PBEsol gives tetragonal ordered Mg0.6Zn0.4O (space group I4/mmm) a hole conductivity effective mass (directional harmonic mean) of 0.841 m_0.

PBE0@PBE gives tetragonal BaPbSn2O6 (space group P4/mmm) a calculated E_g of 3.06 eV.

PBE predicts that orthorhombic TaIrSi2 (space group Pmn2_1) (+3% biaxial strain in the (001) plane) has an a of 4.250 angstrom, a unit-cell parameter b of 5.770 angstrom, a unit-cell parameter c of 4.898 angstrom, a density of 11.87 g cm⁻³, a mean distance to the closest neighbouring atom of 2.493 angstrom and a d_min(Si–first shell) of 2.439 angstrom.

PBE0@PBE predicts that spinel HgAl2S4 has a calculated minimum direct band gap of 2.962 eV.